First-principles data

a-SiO₂ (4.1 OH/nm²), reaction O-[C2H6ClSi]* + MoCl5 → O-MoCl4* + [C2H6ClSi]Cl at a full inhibitor layer of dichlorodimethylsilane (bound by SiMe2Cl2 + H* → SiC2H6Cl* + HCl; 2.8 per nm²), 1.45 nm² cell; rev-vdW-DF2//r2SCAN+rVV10 (remark: not checked against measurements; one patch of a glass that a learned potential made; the slab has a lower form); energy change of reaction from isolated reactants to adsorbed products: -0.15 eV; overall reaction energy, separated reactants to separated products: 0.27 eV
elementary step AlBr₂Cl* + * → AlBr₂* + Cl* on Al₃Ti(110) with Al termination; r2SCAN+rVV10//rev-vdW-DF2 (remark: this method puts whole depositions too far uphill); ΔE of reaction with adsorbates at infinite separation: 0.16 eV
the reaction Ta((CH3)3CNH)(NH2)* → Ta((CH3)3CNH2)(NH)* on N-terminated ε-TaN(10-11); rev-vdW-DF2 (remark: this method puts whole depositions too far uphill); ΔE of reaction with adsorbates at infinite separation: 0.39 eV
reaction IrCp(CO)2* + O* → Ir(cyclo[CCHCHCHCH])(CO)2* + OH* on Ir(111); optB88-vdW//rev-vdW-DF2 (remark: this method puts whole depositions too far uphill); ΔE of reaction with adsorbates at infinite separation: -0.04 eV
the reaction SiFI* → SiF* + I* on Si-terminated MnP-type RhSi(011) (axes b < a < c); optB88-vdW//rev-vdW-DF2 (remark: not checked against measurements); ΔE of reaction with adsorbates at infinite separation: 0.08 eV
TiN(111) ending in a complete oxygen layer at the would-be nitrogen sites, with every third O atom bonded to H, reaction butanal → C4H7O* + H* (by C-H scission), 0.93 nm² cell; optB88-vdW//r2SCAN+rVV10 (remark: not checked against measurements); energy change of reaction from isolated reactants to adsorbed products: 1.90 eV
reaction cod* → cyclo[CH2CH2CHCHCH2CHCHCH]* + H* on Cu(111), cod: 1,5-cyclooctadiene; rev-vdW-DF2 (remark: not checked against measurements); ΔE of reaction with adsorbates at infinite separation: 0.42 eV
adsorbate-free W(110), reaction WCl4* → WCl3* + Cl* (further dissociation; following WCl5 → WCl4* + Cl*; the grafted W is bonded to four W of the surface), 1.13 nm² cell; RPBE//r2SCAN+rVV10 (remark: not checked against measurements; other bonds change too); ΔE_rxn: -1.57 eV